DFT results

With PBE, we obtain for BiTlTe₂ (R3̄m) a ΔEf of -0.31 eV per atom.
Calculations on FeSi-type OsSi (P2₁3) with HSEsol yield a lattice parameter a of 4.714 Å. Measurements on it find a = 4.729 Å (cubic).